Calculated properties

Crystal  Symmetry  Case  Method  Remark  Result
Sn$_{2}$IrCa  Cmcm  r2SCAN structure, axes a < c < b  DFT (PBEsol)  -  specific Sharvin conductance, (111) plane 0.415 ×10¹⁵ S/m²
RuF4(ads) → RuF3(ads) + F(ads) on RuAl(100) (Al termination, I precoverage 4.7 nm⁻²)  -  A = 1.07 nm²  rev-vdW-DF2  the layer rearranges into a higher form than its reference, and a lower one may exist  ruthenium-fluorine distance in the activated complex (bond being broken) 2.71 angstrom; magnitude of the imaginary vibrational wavenumber at the saddle point, slab kept rigid 107 cm⁻¹; total net Bader charge of the adsorbed species in the TS geometry -3.06 e; change in forward activation energy on including zero-point energy -0.04 eV
gas-phase dissociative ionization e⁻ + MgCl(OMe) → MgCl⁺ + OCH3 + 2 e⁻  -  -  r²SCAN-D4//ωB97X-D3(BJ)  not checked against measurements  thermochemical threshold at 0 K 11.55 eV
sublimation Cu4(hmds)4(s) → Cu4(hmds)4(g)  -  molecular crystal, space group P2/c, 2 formula units per primitive cell  r²SCAN-D4//rev-vdW-DF2  the same calculation in rev-vdW-DF2 missed its lab check on differences between like compounds  sublimation energy at 0 K without ZPE 164.9 kJ/mol; molar enthalpy of sublimation at T = 298 K, taken as the electronic sublimation energy minus 2RT 160.0 kJ/mol; D4 dispersion correction to the static sublimation energy 127.7 kJ/mol
silanol-terminated SiO$_{2}$ (α-cristobalite, (101) face) with 4.9 single ≡Si–OH sites per nm²  -  Si atom (in C3H7O2Si; bonded to O and 2 C, and to O of the surface) of the adsorbed product of the step O-SiMe2(NMe2)* + HCOOH → O-SiMe2(O2CH)* + HNMe2 (earlier: SiMe2(NMe2)2 binds at O-H and loses NMe2 as HNMe2), coverage 0.61 per nm²  PBEsol ΔSCF on r²SCAN+rVV10 geometries  not checked against measurements; the product may have lower forms  Si 2p3/2 binding energy shift with respect to Si bound to 2 N and 2 C in gas-phase bis(dimethylamino)dimethylsilane 1.87 eV
slab of Si$_{0.5}$Ge$_{0.5}$(100)-(2×1) with each dimer atom's dangling bond saturated by one Cl and a further 1.6 O atoms adsorbed per nm²  -  removal of one surface atom as SiO(g), 1.23 nm² cell  HSE06//r²SCAN+rVV10  not checked against measurements; a rebuilt layer, which a real surface needn't reach; an upper bound; one random arrangement of the alloy  minimum removal energy over the sites sampled, any ligands coming from the surface 4.61 eV
gaseous benzotriazole  -  -  binary-encounter-Bethe (BEB) theory on Hartree-Fock orbitals with an ωB97M-V threshold  not checked against measurements  electron-impact TICS at 70 eV 16.1 Å²; electron-impact TICS at 100 eV 15.9 Å²; electron-impact TICS at 200 eV 12.9 Å²; electron-impact TICS at 500 eV 7.75 Å²; electron-impact TICS at 1000 eV 4.74 Å²
gaseous Mo(CH2CHCH2)Cp(CO)2  -  -  ωB97X-D3(BJ)  -  total dipole moment 3.95 D
Ga + Sb system (two neutral atoms in free space)  -  lowest electronic state found, classical scattering by the repulsive part of the potential, Ga striking Sb at rest, by laboratory energy  scalar-relativistic r²SCAN  not checked against measurements  nuclear stopping cross section per target atom at a projectile energy of 157 eV 325 eV Å²; nuclear stopping cross section per target atom at a projectile energy of 472 eV 630 eV Å²; nuclear stopping cross section per target atom at a projectile energy of 1573 eV 1180 eV Å²; nuclear stopping cross section per target atom at a projectile energy of 4718 eV 1850 eV Å²
gas-phase dissociative ionization e⁻ + Sn(nBu)Cl2 → Sn(nBu)Cl + Cl⁺ + 2 e⁻  -  -  ωB97M-V//ωB97X-D3(BJ)  not checked against measurements  thermochemical threshold at 0 K 15.54 eV
dissociative electron attachment to gas-phase HfF$_{2}$Cl yielding HfF$_{2}$⁻ + Cl  -  -  CCSD(T)//ωB97X-D3(BJ)  not checked against measurements  thermochemical threshold at 0 K 4.14 eV
gas-phase reaction Ir(MeCp)(cod) → Ir(cod) + MeCp  -  cod: 1,5-cyclooctadiene  a collision-limit estimate on PBE0-D3(BJ) with Lindemann falloff  not checked against measurements  log10 of an upper bound on the rate constant in s⁻¹ at 300 °C, in 100 Pa of N$_{2}$ -20.9